Q: What does r2SCAN give for orthorhombic YSc2AlN4 [Cmme, #67]?
A: The density ρ is 4.655 g/cm³, the avg. NN distance rNN is 2.201 angstrom, the lattice constant a is 6.425 angstrom, the lattice parameter b is 9.008 angstrom and the c-axis lattice parameter is 6.455 angstrom.

Task: estimate the PBE result for K2NiF6 [Fm-3m].
Answer: density ρ 2.943 g/cm³, avg. NN distance rNN 2.061 angstrom, lattice constant a 8.273 angstrom and mean distance d_avg of the 12 nearest atoms from the K site 2.936 angstrom
As measured, it has a = 8.11 Å (cubic).